First-principles data

crystal; system; functional; remark; length of the hop over the barrier [Å]; largest net move of an atom of the glass in the hop over the barrier [Å]; barrier of that single hop from its shallower side (at coarser settings) [eV]; barrier of that single hop from its deeper side (at coarser settings) [eV]
organosilicate glass (SiCOH) with CH3/Si = 2/3 (Si₂₇C₁₈O₄₅H₅₄ model); one CO molecule, at one cell's bottleneck, centred 1.38 Å from the nearest atom of the undisturbed glass, closest contact O to H 2.39 Å; r²SCAN+rVV10; "the glass is a bond-switching model; one of the path's saddles is unconfirmed, so the barrier may be too low"; 6.5; 1.8; 0.35; 0.48
vitreous ZrSiO₄; one He atom, at one cell's bottleneck, in a ring of 5 Zr, 4 Si and 9 O atoms, centred 2.05 Å from the nearest atom of the undisturbed glass, closest contact He to O 2.22 Å; r²SCAN+rVV10; a learned potential made the glass; 5.1; 0.1; 0.38; 0.44
amorphous silicon nitride with 20 at.% incorporated H (SiN:H, simulated as Si₄₄N₆₂H₂₆); one H2 molecule, at one cell's bottleneck, in a ring of 10 Si and 10 N atoms, centred 1.68 Å from the nearest atom of the undisturbed glass, closest contact H to H 1.94 Å; r²SCAN+rVV10; the glass is a bond-switching model; 5.0; 0.2; 0.38; 0.61
Si₃₆O₇₅H₆ model of amorphous SiO₂ with a 1:6 OH-to-Si ratio; one He atom, at one cell's bottleneck, in a ring of 7 Si and 7 O atoms, centred 1.98 Å from the nearest atom of the undisturbed glass, closest contact He to H 2.07 Å; r²SCAN+rVV10; the glass is a bond-switching model; 5.9; 0.1; 0.29; 0.32
amorphous HfAl2O5; one He atom, at one cell's bottleneck, in a ring of 4 Al and 4 O atoms, centred 1.26 Å from the nearest atom of the undisturbed glass, closest contact He to Al 1.84 Å; r²SCAN+rVV10; "a learned potential made the glass; bonds of the glass change"; 3.2; 0.3; 0.55; 1.54
vitreous Si₂N₂O; one Ar atom, at one cell's bottleneck, in a ring of 6 Si, 2 N and 4 O atoms, centred 1.97 Å from the nearest atom of the undisturbed glass, closest contact Ar to N 2.38 Å; r²SCAN+rVV10; a learned potential made the glass; 5.6; 0.2; 1.82; 4.10
hydrogenated amorphous silicon carbonitride (SiCN:H) with 39% H (modelled as Si36N22C28H54); one N2 molecule, at one cell's bottleneck, in a ring of 13 Si, 10 C and 3 N atoms, centred 1.78 Å from the nearest atom of the undisturbed glass, closest contact N to H 2.28 Å; r²SCAN+rVV10; the glass is a bond-switching model; 5.6; 0.2; 0.62; 0.73
amorphous Si:H at 10 at.% H concentration (cell composition H₁₂Si₁₀₈); one Ar atom, at one cell's bottleneck, in a ring of 12 Si atoms, centred 2.18 Å from the nearest atom of the undisturbed glass, closest contact Ar to Si 2.61 Å; r²SCAN+rVV10; a learned potential made the glass; 3.3; 0.5; 0.62; 2.77
FSG (SiOF) with 7 at.% F (modeled as Si₃₆F₈O₆₈); one He atom, at one cell's bottleneck, in a ring of 11 Si and 11 O atoms, centred 2.21 Å from the nearest atom of the undisturbed glass, closest contact He to O 2.42 Å; r²SCAN+rVV10; the glass is a bond-switching model; 6.2; 0.1; 0.15; 0.19
B/P co-doped amorphous silica (3 B and 2 P per 14 Si, Si₂₈B₆P₄O₇₅ supercell); one triplet O2 molecule, at one cell's bottleneck, in a ring of 4 Si, 1 B, 2 P and 7 O atoms, centred 1.82 Å from the nearest atom of the undisturbed glass, closest contact O to O 2.43 Å; r²SCAN+rVV10; "the glass is a bond-switching model; the search can miss sites where the gas takes an electron or reacts"; 5.2; 0.5; 0.59; 0.95
densified a-SiO₂; one CO molecule, at one cell's bottleneck, in a ring of 7 Si and 7 O atoms, centred 2.03 Å from the nearest atom of the undisturbed glass, closest contact C to O 2.41 Å; r²SCAN+rVV10; the glass is a bond-switching model; 4.0; 0.7; 0.07; 1.73
amorphous SiOCN with 11% H (modelled as Si40O40N18C10H14); one He atom, at one cell's bottleneck, in a ring of 9 Si, 6 N and 3 O atoms, centred 1.66 Å from the nearest atom of the undisturbed glass, closest contact He to H 1.85 Å; r²SCAN+rVV10; the glass is a bond-switching model; 5.5; 0.0; 0.23; 0.26
a-SiCN:H (21 at.% H, Si₄₆N₃₂C₂₆H₂₈); one NO molecule, at one cell's bottleneck, in a ring of 11 Si, 7 C and 4 N atoms, centred 1.89 Å from the nearest atom of the undisturbed glass, closest contact O to H 2.05 Å; r²SCAN+rVV10; "the glass is a bond-switching model; the search can miss sites where the gas takes an electron or reacts; for the intact gas, which may also react with the glass"; 5.6; 0.5; 0.47; 0.61
C₉₆H₅₄ model of a-C:H at 36 at% H; one NO molecule, at one cell's bottleneck, centred 1.7 Å from the nearest atom of the undisturbed glass, closest contact N to H 1.81 Å; r²SCAN+rVV10; "the glass is a bond-switching model; the search can miss sites where the gas takes an electron or reacts"; 2.6; 0.7; 0.10; 0.58
Si₃₂P₄O₇₄ supercell representing PSG with Si/P = 8; one NO molecule, at one cell's bottleneck, in a ring of 9 Si, 1 P and 10 O atoms, centred 1.48 Å from the nearest atom of the undisturbed glass, closest contact N to O 2.53 Å; r²SCAN+rVV10; "the glass is a bond-switching model; the search can miss sites where the gas takes an electron or reacts"; 2.4; 0.5; 0.01; 0.22
amorphous ZrO2; one He atom, at one cell's bottleneck, in a ring of 4 Zr and 4 O atoms, centred 1.54 Å from the nearest atom of the undisturbed glass, closest contact He to O 1.93 Å; r²SCAN+rVV10; "a learned potential made the glass; bonds of the glass change"; 6.4; 0.2; 1.72; 2.14
a-SiBCN (8 at.% H, Si₂₈B₂₄N₅₄C₈H₁₀ supercell); one Kr atom, at one cell's bottleneck, in a ring of 8 Si, 3 B and 11 N atoms, centred 1.94 Å from the nearest atom of the undisturbed glass, closest contact Kr to H 2.37 Å; r²SCAN+rVV10; the glass is a bond-switching model; 6.1; 0.3; 2.45; 2.48
sp²-hybridized amorphous BN; one NH3 molecule, at one cell's bottleneck, in a ring of 8 B and 8 N atoms, centred 1.71 Å from the nearest atom of the undisturbed glass, closest contact H to B 1.95 Å; r²SCAN+rVV10; "the glass is a bond-switching model; for the intact gas, which may also react with the glass; a lower path may be missing"; 2.8; 0.4; 1.34; 1.89
amorphous organosilica (SiCOH) with a quarter of its siloxane linkages replaced by Si-CH₂-Si (represented by Si₃₂C₁₆O₄₈H₃₂); one Ne atom, at one cell's bottleneck, in a ring of 7 Si and 7 O atoms, centred 2.46 Å from the nearest atom of the undisturbed glass, closest contact Ne to O 2.57 Å; r²SCAN+rVV10; the glass is a bond-switching model; 4.6; 0.1; 0.18; 0.20
hydrogenated amorphous SiC with 42 atomic percent hydrogen (simulated as Si₄₀C₄₄H₆₀); one CO molecule, at one cell's bottleneck, centred 1.62 Å from the nearest atom of the undisturbed glass, closest contact O to H 2.02 Å; r²SCAN+rVV10; "the glass is a bond-switching model; for the intact gas, which may also react with the glass"; 4.3; 0.5; 0.38; 0.60
vitreous Si₄O₅N₂; one Ar atom, at one cell's bottleneck, in a ring of 7 Si, 3 N and 4 O atoms, centred 2.15 Å from the nearest atom of the undisturbed glass, closest contact Ar to O 2.57 Å; r²SCAN+rVV10; a learned potential made the glass; 6.8; 0.2; 0.95; 1.36
organosilicate glass (SiCOH) with one methyl group to three Si (modelled as Si30C10O55H30); one HF molecule, at one cell's bottleneck, in a ring of 10 Si and 10 O atoms, centred 2.62 Å from the nearest atom of the undisturbed glass, closest contact H to H 2.14 Å; r²SCAN+rVV10; the glass is a bond-switching model; 1.9; 0.6; 0.13; 0.15
hydrogen-free silicon oxycarbide glass with 9 atomic percent carbon (simulated as Si₄₂C₁₀O₆₄); one Cl2 molecule, at one cell's bottleneck, in a ring of 7 Si and 7 O atoms, centred 2.24 Å from the nearest atom of the undisturbed glass, closest contact Cl to O 2.63 Å; r²SCAN+rVV10; "the glass is a bond-switching model; for the intact gas, which may also react with the glass"; 7.1; 0.3; 1.05; 2.45
vitreous Al₃O₃N; one He atom, at one cell's bottleneck, in a ring of 5 Al, 1 N and 4 O atoms, centred 0.96 Å from the nearest atom of the undisturbed glass, closest contact He to Al 2.10 Å; r²SCAN+rVV10; "a learned potential made the glass; bonds of the glass change"; 2.9; 0.2; 0.03; 0.37
vitreous Ta₂O₅; one Ar atom, at one cell's bottleneck, centred 1.24 Å from the nearest atom of the undisturbed glass, closest contact Ar to O 2.64 Å; r²SCAN+rVV10; "a learned potential made the glass; bonds of the glass change; one of the path's saddles is unconfirmed, so the barrier may be too low"; 0.8; 1.6; 0.77; 1.36
vitreous Ga₂O₃; one He atom, at one cell's bottleneck, in a ring of 5 Ga and 5 O atoms, centred 1.7 Å from the nearest atom of the undisturbed glass, closest contact He to O 1.98 Å; r²SCAN+rVV10; a learned potential made the glass; 3.0; 0.1; 0.46; 0.65
vitreous HfSiO₄; one He atom, at one cell's bottleneck, in a ring of 3 Hf, 4 Si and 7 O atoms, centred 1.92 Å from the nearest atom of the undisturbed glass, closest contact He to O 2.16 Å; r²SCAN+rVV10; a learned potential made the glass; 4.6; 0.1; 0.61; 0.75
organosilicate glass (SiCOH) with one methyl group to each Si (modelled as Si22C22O33H66); one Ar atom, at one cell's bottleneck, centred 1.87 Å from the nearest atom of the undisturbed glass, closest contact Ar to H 2.63 Å; r²SCAN+rVV10; the glass is a bond-switching model; 4.8; 0.5; 0.20; 0.31